Simulation summary

Formula; Space group; System; Functional; Remark; Result
low-density amorphous form of SiO2; -; one triplet O2 molecule; r2SCAN+rVV10; "not checked against measurements; the glass is a bond-switching model; the search can miss sites where the gas takes an electron or reacts"; "energy of solution at the energetically preferred site (w.r.t. the free gas, negative means bound, median of 5 model cells) -0.27 eV; ZPE-corrected solution energy at the most stable site (relative to the free gas, negative if bound, median of 5 cells) -0.25 eV"
loss of H⁻ on electron attachment to an isolated CF3CH=CHCF3 molecule to leave neutral CF3CHCCF3; -; parent molecule: (E)-1,1,1,4,4,4-hexafluoro-2-butene; r2SCAN-D4//ωB97X-D3(BJ); not checked against measurements; thermodynamic threshold (T = 0 K) 3.98 eV
gas-phase reaction Ni(tmeda)Cl2 + BH3 → NiH(tmeda)Cl + BH2Cl; -; tmeda: tetramethylethylenediamine; collision-limit rate theory on PBE0-D3(BJ)//ωB97X-D3(BJ); "not checked against measurements; no saddle was found, and the real rate may be far lower; a ground state's spin is unsure"; "log10 of the upper-bound bimolecular rate constant in cm³/(molecule·s) at 100 °C (high-pressure limit) -17.6; log10 of the upper-bound bimolecular rate constant in cm³/(molecule·s) at 200 °C (high-pressure limit) -15.5; log10 of the upper-bound bimolecular rate constant in cm³/(molecule·s) at 300 °C (high-pressure limit) -14.2; log10 of the upper-bound bimolecular rate constant in cm³/(molecule·s) at 400 °C (high-pressure limit) -13.3"
interstitial C defect in the near-interface region of a SiO2/4H-SiC(1-100) stack; -; 0.2 Å into the 4H-SiC from interface 1, bonded to 1 C + 1 O at charge +2, bonded to 1 C + 1 O + 1 Si at charge -4; HSE06 hybrid DFT; "one site in one model; its depth differs with its charge"; "net spin magnetic moment in charge state -3 1 Bohr magnetons; nearest-neighbour distance of the C atom (C–O), q = -3 1.181 Å; atomic charge of C in the intrinsic atomic orbital basis, charge state -3 0.26 e; largest Hirshfeld atomic magnetic moment, on C, in charge state -3 0.47 Bohr magnetons"
the gas-phase ion-pair formation e⁻ + SiH2BrI → SiH2I⁺ + Br⁻ + e⁻; -; -; B2GP-PLYP-D3(BJ)//ωB97X-D3(BJ); not checked against measurements; thermodynamic threshold (T = 0 K) 8.15 eV
H2O on Br-precovered Mo(110) (6.2 Br/nm²); -; supercell area of 1.12 nm²; rev-vdW-DF2; -; "nearest surface Mo distance from adsorbate O 2.33 Å; d_O–H of the adsorbed species 0.98 Å"
gas-phase reaction CaEt2 → CaEt + Et; -; -; a collision-limit estimate on ωB97M(2)//PBE0-D3(BJ); not checked against measurements; "log10(k∞,max/s⁻¹) at 200 °C -0.4; log10(k∞,max/s⁻¹) at 300 °C 2.9; log10(k∞,max/s⁻¹) at 400 °C 5.3"
reaction Ti(CH3)2Cp2* + H* → Ti(CH3)2(Cp)* + CpH* on Al-terminated Al3Ti(110); -; -; optB88-vdW//rev-vdW-DF2; this method puts whole depositions too far uphill; ΔE of reaction with adsorbates at infinite separation -0.18 eV
amorphous SiBCN with 8% H (modelled as Si28B24N54C8H10); -; reaction Si-N + H2 → Si-H + H-N of one molecule with one Si-N bond, at one 1.75 Å bond picked as typical, with the attacked Si bonded to 4 N, and the leaving N to 1 B and 2 Si at angles of 109° and 129° to the bond; transition-state theory on r2SCAN+rVV10; "not checked against measurements; the glass is a bond-switching model; this glass's gap and easiest reactions may be those of defects; may be several orders of magnitude too high; the attacked bond doesn't fully break; no tunnelling or back reaction"; "lg k at 25 °C (rate constant k in s⁻¹, reactant molecule already beside the bond) -32.7; base-10 logarithm of the per-bond reaction rate in s⁻¹ under equilibrium with the gas phase (p = 1 bar, T = 25 °C) -45.9"
clean Ru(0001); -; "reaction [C6H17N2Si]* + Hf(NEtMe)4 → NEtMe* + [C6H17N2Si]Hf(NEtMe)3* (Hf(NEtMe)4 = tetrakis(ethylmethylamido)hafnium) at a full inhibitor layer of bis(dimethylamino)dimethylsilane (bound by SiMe2(NMe2)2 → SiC6H17N2* + ½ H2; 1.9 per nm²), less one molecule per cell,, cell footprint 1.57 nm², gas pressure set to 10 Pa"; transition-state theory on rev-vdW-DF2//r2SCAN+rVV10; "not checked against measurements; from a constrained structure, not a true saddle; with estimated vibrations"; log10 of the first-order rate constant for reaction of the adsorbed species, in s⁻¹, at 250 °C -15.2
amorphous Ta2O5 with 4.7 OH per 100 Å² of surface; -; "reaction C4H12NOSi* + H2O → C4H13NOSi + OH* at a full inhibitor layer of bis(dimethylamino)dimethylsilane (bound by SiMe2(NMe2)2 + H* → SiC4H12N* + C2H7N; 3.1 per nm²), cell footprint 1.27 nm², gas pressure set to 10 Pa"; transition-state theory on optB88-vdW//r2SCAN+rVV10; "r2SCAN+rVV10 missed its lab check on layers' densities and losses; one patch of a glass that a learned potential made; the slab has a lower form"; "activation energy from the local Arrhenius slope for gaseous product desorption at 250 °C 0.75 eV; log10 of the rate coefficient for desorption of the gaseous product in s⁻¹ at 250 °C 10.9"
3-layer stack of WSi2N4 in AbBcBbA BaAcAaB AbBcBbA stacking; -; site letters run upward through the stack, cations lowercase and anions uppercase; rev-vdW-DF2; not checked against measurements; "V_2 − V_1 (mean electrostatic potential at each layer's atoms, layers numbered from the bottom) 5.4 mV; V_3 − V_2 (mean electrostatic potential at each layer's atoms, layers numbered from the bottom) -5.4 mV"
amorphous In-Ga-Zn-O (In:Ga:Zn = 1:4:1); -; "O atom (bonded to 1 In and 2 Ga; 2.69 Å from the defect) at an O vacancy holding one H (charge -1; as H on metal; the missing O was bonded to 1 In and 2 Ga; nearest metals Ga at 1.5 Å, In at 1.6 Å, Ga at 2.3 Å, Ga at 3.3 Å and Zn at 3.6 Å)"; r2SCAN meta-GGA; "such values missed their lab check; a learned potential made the glass; metals trap two of the electrons, and in HSE06 such forms are almost never as stable as charge +1"; "electric quadrupole coupling constant C_Q of the O-17 nucleus 4.41 MHz; η (EFG) 0.57"
reaction ZnH(NH2)(g) + e⁻ → ZnH⁻(g) + NH2(g); -; -; ωB97M-V//ωB97X-D3(BJ); not checked against measurements; thermodynamic threshold (T = 0 K) 2.80 eV
amorphous indium gallium oxide with an atomic In:Ga ratio of 1:5; -; 60 Ga atoms, defect-free, melt-quenched sample 2; HSE06 on r2SCAN geometries; "such values missed their lab check; a learned potential made the glass"; "avg. ⁷¹Ga QCC magnitude (C_Q, all sites) 16.7 MHz; mean gallium-71 quadrupolar coupling magnitude C_Q for the 34 atoms with 4 oxygen nearest neighbours 16.4 MHz; mean gallium-71 quadrupolar coupling magnitude C_Q for the 20 atoms with 5 oxygen nearest neighbours 18.5 MHz; mean gallium-71 quadrupolar coupling magnitude C_Q for the 6 atoms with 6 oxygen nearest neighbours 12.2 MHz"
gas-phase reaction SnH3Et → SnH4 + C2H4; -; -; transition-state theory on ωB97M-V//PBE0-D3(BJ); not checked against measurements; "log10 of the high-pressure-limit unimolecular rate constant k∞ in s⁻¹ at 200 °C -26.0; log10 of the high-pressure-limit unimolecular rate constant k∞ in s⁻¹ at 300 °C -19.1; log10 of the high-pressure-limit unimolecular rate constant k∞ in s⁻¹ at 400 °C -14.3"
TiN (titanium nitride); Fm-3m, cubic; open ledge along [11-2] on the (111) surface terminated by the N layer, for the N atom having 3 neighbors in a 2.53 Å radius, unreconstructed one-layer steps separated by 4.5 Å terraces on vicinal (153), minimum-energy edge termination in PBEsol with chemical potentials halfway between their limits, edge atom with fewest neighbors is N with 3, 1 fewer N per repeat length than bulk and terraces account for; GGA-PBEsol; -; "displacement u_⊥ from the bulk lattice site (normal to the vicinal plane, positive outwards) -0.13 Å; mean bond-length relaxation (d − d_bulk)/d_bulk -7.9 %"
InH3⁺ (weakly bound cluster of fragments) + NH3 + 2e⁻ product channel of electron collisions with InH3(NH3) in the gas phase; -; -; r2SCAN-D4//ωB97X-D3(BJ); not checked against measurements; thermodynamic threshold (T = 0 K) 10.25 eV
BN; F-43m; Sb on B's site, neutral, 1e20 defects/cm³; r2SCAN + T-matrix and Boltzmann transport; this method missed its lab check; "avg. phonon-defect scattering rate (ΔIFC only, f = 3 THz) 0.89 ns⁻¹; avg. phonon-defect scattering rate (ΔIFC only, f = 4 THz) 3.2 ns⁻¹; avg. phonon-defect scattering rate (ΔIFC only, f = 6 THz) 26 ns⁻¹; avg. phonon-defect scattering rate (ΔIFC only, f = 8 THz) 230 ns⁻¹; avg. phonon-defect scattering rate (ΔIFC only, f = 12 THz) 220 ns⁻¹; avg. phonon-defect scattering rate (ΔIFC only, f = 16 THz) 180 ns⁻¹"
adsorbed niobium cluster of 5 atoms on single-layer WSe2; -; best structure from the search, no reaction with the substrate; rev-vdW-DF2; the same calculation in r2SCAN+rVV10 missed its lab check; "binding energy per atom relative to isolated adatoms (positive = bound) 2.78 eV; detachment energy of one atom to an isolated adatom 4.09 eV; energy per metal atom referenced to the bulk phase of the metal 2.57 eV; binding energy relative to separate adsorbed clusters of 3 and 2 atoms (positive if bound) 4.82 eV"
CHC(CH)OH* → CHCOH* + CH* on Ni(111); -; -; optB88-vdW//rev-vdW-DF2; "the same calculation in rev-vdW-DF2 missed its lab check; the barrier may be too low, as DFT didn't follow the whole path"; transition-state energy relative to the adsorbed reactant 0.82 eV
the aqueous cleavage of the Si-O bond of SiH2(OSiH3)-OSiH3 (a cluster model of hydrogen silsesquioxane) by F⁻; -; 3 further explicit waters, etchant at 1 mol/L, associative path; ωB97M-V/SMD//B3LYP-D4; "this method missed its lab check; no saddle was found, so a constrained structure stands in for it"; "relative electronic energy of TS1 (Si–F bond forming, separated reactants = 0) 54.9 kJ/mol; electronic energy of the second saddle point (Si-O breaking) relative to the separated-reactant asymptote 0.6 kJ/mol"
amorphous Al2O3 with 7.2 OH per 100 Å² of surface; -; "isopropoxodimethylaluminium adsorbed on a full inhibitor layer of acetic acid (bound by AcOH + OH* → C2H3O2* + H2O; 5.4 per nm²), cell footprint 1.11 nm², gas pressure set to 10 Pa"; transition-state theory on rev-vdW-DF2//r2SCAN+rVV10; "not checked against measurements; one patch of a glass that a learned potential made; the reference layer relaxed to a lower form; the slab has a lower form; with estimated vibrations"; log₁₀ of the equilibrium fractional surface coverage of the undissociated molecule at 250 °C, reactions excluded -6.9
one Zn atom on free-standing monolayer h-BN with a four-atom hole (one B and its three neighbours); -; -; RPBE on r2SCAN+rVV10 geometries; the same calculation in r2SCAN+rVV10 missed its lab check; "binding strength at the deepest site, measured from the isolated atom (positive if bound) -0.16 eV; saddle-point energy for passing through, measured from the free-atom limit 2.65 eV; most favorable site energy, adatom on the perfect sheet as reference 0.06 eV; energy change from an adatom on the pristine sheet to the transition state for crossing the sheet 2.55 eV"
a free-standing (011) film of 8 cation layers cut from polar orthorhombic (Pca21) Hf0.5Zr0.5O2; -; polar axis c, Hf and Zr in alternate planes, with 1 H2O taken up on each face per 37 Å² cell; r2SCAN+rVV10; "not checked against measurements; it may have no barrier to the lower form; only metastable"; "polar displacement in the middle of the film as a fraction of the bulk value, along the bulk displacement direction 64 %; mid-film cation–anion polar displacement (in-plane magnitude) 0.194 Å; polar cation shift u_⊥ w.r.t. anions (film center, toward the + face) 0.067 Å"
Si(111) covered by 1 ML H (one per top Si atom); -; etch step (*Si)GeCl3 + H(g) → *Si• + GeHCl3(g) (H• breaking the last Ge-Si back bond, from the Ge side), 1.15 nm² supercell; r2SCAN+rVV10; "this method missed its lab check on barriers; its electronic state is in doubt; semilocal DFT tends to lower or remove radicals' barriers; the saddle covers only a later part of the step; the saddle covers only part of the step"; reverse reaction barrier with the products still adsorbed 0.65 eV
amorphous InGaZnO4 generated with a cooling rate of 270 K/ps; -; "In atom (bonded to 6 O; to 5 O without the defect; 2.68 Å from the defect) at an O vacancy holding two H (charge +2; as one H on metal and a hydroxyl; the missing O was bonded to 3 Zn; nearest metals Zn at 1.8 Å, Zn at 2.2 Å, Zn at 2.5 Å, Zn at 3.2 Å and In at 3.7 Å)"; r2SCAN meta-GGA; "not checked against measurements; a learned potential made the glass; without the cell's charged background, about 0.2 eV higher per unit of positive charge; with the core hole its sign may differ"; "In 1s XPS binding energy shift (initial-state approximation) referenced to the mean of all In sites in the defect-free film 0.52 eV; In 1s BE shift (initial state only, same atom, defective minus pristine) 0.45 eV"
fragmentation Ta(NH2)F3(a) → TaF3(a) + NH2(a) on (10-11)-oriented ε-TaN with nitrogen termination; -; -; r2SCAN+rVV10//rev-vdW-DF2; the same calculation in rev-vdW-DF2 missed its lab check; transition-state energy relative to the adsorbed reactant 0.75 eV
Pd5InP; P4/mmm, tetragonal; r2SCAN-relaxed structure; LAK; -; "ballistic-limit conductance per cross-sectional area, current crossing the (001) plane 0.300 ×10¹⁵ S/m²; ballistic-limit conductance per cross-sectional area, current crossing the (100) plane 0.226 ×10¹⁵ S/m²; ballistic-limit conductance per cross-sectional area, current crossing the (110) plane 0.237 ×10¹⁵ S/m²; ballistic-limit conductance per cross-sectional area, current crossing the (101) plane 0.246 ×10¹⁵ S/m²; ballistic-limit conductance per cross-sectional area, current crossing the (111) plane 0.244 ×10¹⁵ S/m²"
amorphous gallium zinc oxide with an atomic Ga:Zn ratio of 2:1; -; "O atom (bonded to 3 Ga and 1 Zn; 2.40 Å from the defect) at an O vacancy holding one H (charge -1; as H on metal; the missing O was bonded to 2 Ga and 2 Zn; nearest metals Ga at 1.1 Å, Ga at 1.7 Å, Zn at 2.5 Å, Ga at 3.2 Å and Zn at 3.4 Å)"; r2SCAN meta-GGA; "not checked against measurements; a learned potential made the glass; metals trap two of the electrons, and in HSE06 such forms are almost never as stable as charge +1; includes a lasting rearrangement of the glass; without the cell's charged background, about 0.2 eV higher per unit of positive charge; with the core hole its sign may differ"; "O 1s XPS binding energy shift (initial-state approximation) referenced to the mean of all O sites in the defect-free film 0.03 eV; O 1s BE shift (initial state only, same atom, defective minus pristine) 0.51 eV"
SiO2 on Si(001) under 1.5% biaxial tension; -; "O atom (bonded to 2 Si at 1.61 to 1.64 Å with an angle of 165°; 1.6 Å from the defect's centre; 0.3 Å into the amorphous SiO2 from the interface) at a Si dangling bond (backed by two Si and one O) (charge 0; spin moment 1 μB; 0.8 Å into the Si from the interface) in a stack"; PBEsol ΔSCF on HSE06 geometries; "atoms' shifts narrowly missed their lab check; one small model of the interface; the mean of any spin-split line"; ΔE_B(O 1s) relative to the same atom in the defect-free system -0.05 eV
gaseous Hf(NEtMe)2; -; name: bis(ethylmethylamido)hafnium; ωB97X-D3(BJ); -; vibrational zero-point energy 6.025 eV